With HSE06 hybrid DFT, we obtain for substitutional H on the Se site in freestanding 1T-PtSe2 monolayer (remark: depends on the cell's size; a hybrid suits the metal reservoir poorly; a lower bound, as the guest's own compounds aren't counted; not checked against measurements) a neutral dopant formation energy in Pt-rich conditions with H2(g) as the H reference of 1.17 eV and a neutral dopant formation energy in Se-rich conditions with H2(g) as the H reference of 1.95 eV.
With PBEsol on r²SCAN geometries, we obtain for an extra Tl atom in organosilicate glass (SiCOH) with CH2 as a quarter of its bridges (charge 0, mean over cells' lowest sites) (remark: not checked against measurements; the glass is a bond-switching model) an insertion energy relative to bulk Tl of 2.00 eV and a solution energy relative to an isolated Tl atom of -0.39 eV.
Calculations on a C-for-N substitution neighboring a Ge-for-Si substitution in beta-Si3N4 [P63/m] (charge 0, spin 1/2, on the N site with 3 Si at a mean 1.73 Å, about Cs symmetry, nucleus: Ge with 3 N at 1.82 Å and 1 C at 1.86 Å, part of the defect, 1.86 Å from the atom with the most spin) with r²SCAN on HSE06 geometries yield a nuclear quadrupole coupling constant CQ of ⁷³Ge of 40.2 MHz and a spin-up minus spin-down electron count in the atom's Voronoi cell of 0.005 electrons.
With DFT (PBEsol), we obtain for the band of the antisymmetric stretch of H bonded to two Ge (one mode per cell) at the reacting site after the step H* + H* → H2(g) (with both atoms from the first of two neighbouring top atoms that aren't dimerised (GeH-H and GeH-H); each site atom also has an outer H) on H-covered Ge(001)-2×1 (2.6 nm² cell) (remark: not checked against measurements; the product may have lower forms) a surface-normal component of the infrared intensity per cell of 0.0 km/mol.
Calculations on a B-for-Ga substitution in wurtzite GaN [P63mc] (charge +1, spin 1/2, about C3v symmetry, nucleus: Ga with 4 N at 1.95 Å, 2.96 Å from the atom with the most spin) with HSE06 hybrid DFT (remark: the isotropic part lacks core polarization) yield a ⁶⁹Ga isotropic hyperfine coupling of -5.49 MHz and an anisotropic part (A∥ − a_iso)/2 of the ⁶⁹Ga hyperfine interaction of 0.33 MHz.
With RPBE//rev-vdW-DF2, we obtain for CH3I* → CH3* + I* on the Si-terminated CoSi2(111) surface an apparent activation energy relative to the gas-phase reactant of 0.97 eV.
With rev-vdW-DF2//r²SCAN+rVV10, we obtain for clean anatase TiO2(001) with adsorbed AlCl3 (molecular adsorption, coverage 0.78 nm⁻²) (remark: not checked against measurements; partly dissociated, with a bond stretched by over 18%; the real surface's reconstruction is left out; counts from the monomer, though the vapour can be largely dimers; a bond of the surface opens) an adsorbate binding energy Eb (more negative = stronger binding) of -3.96 eV.
Calculations on Sn-doped tetragonal Hf0.5Zr0.5O2 (P42/nmc) with 6.25% of the cation sites substituted (in-plane lattice fixed to the polar phase's (001) plane at 0% biaxial strain, most stable orientation of this phase, one Hf15Zr15Sn2O64 special quasirandom structure) with r²SCAN+rVV10 yield an effective CN of O of 3.1 and an average bond distance of O to its bonded neighbors of 2.129 Å.
Calculations on an O atom (of a hydroxyl; neighbours Ga at 1.94 Å (which has 4 O), In at 2.29 Å (5 O), In at 2.59 Å (6 O); H at 0.976 Å; 0.98 Å from the defect) at an O vacancy holding two H (charge +2; as one H on metal and a hydroxyl; the missing O was bonded to 2 In, 1 Ga and 1 Zn; nearest metals Ga at 1.9 Å, Zn at 2.1 Å, In at 2.3 Å, In at 2.5 Å and Zn at 3.3 Å) in a-InGaZnO4 (cooling rate 3 K/ps) with LAK ΔSCF on r²SCAN geometries (remark: a learned potential made the glass; without the cell's charged background, about 0.2 eV higher per unit of positive charge) yield a ΔBE(O 1s) relative to the O mean in the defect-free film of 2.11 eV.
With RPBE//rev-vdW-DF2, we obtain for the reaction SiBrI* → SiI* + Br* on Si/Ti-terminated C54-TiSi2(131) (axes a < b < c) (remark: not checked against measurements; a bond is so stretched that an adsorbate may be little more than its pieces; the surface itself rearranges) a reaction energy E_rxn, non-interacting separate adsorbates of 0.19 eV.
With HSE06 hybrid DFT, we obtain for a P-for-Te substitution in 2H-MoTe2 (remark: may be too deep; not checked against measurements) a charge-state transition level (0/−) referenced to the VBM of 0.44 eV and a charge-state transition level (0/−) under the CBM of 0.77 eV.
Calculations on Hf0.5Zr0.5O2 with the monoclinic P21/c structure and dual cation substitution by Ga (9.38%) and V (9.38%) (cell and ions relaxed to zero stress, single Hf13Zr13Ga3V3O64 SQS cell) with r²SCAN+rVV10 yield a crystallographic density of 7.431 g/cc and an effective frequency of the polar phonons of 327 cm^-1.